DFT (r2SCAN) run on intermetallic Fe3Ni3Ga2 (Fmmm, orthorhombic) (remark: doubtful: the cell and its end members may not have kept one structure) finished: energy of mixing from Fe3Ga and Ni3Ga in the Pm-3m structure = 33.11 meV/atom
DFT (r2SCAN) run on Zn3MgSe2Te2 (P3m1, trigonal), at 8 GPa finished: volume = 23.7 Å³ per atom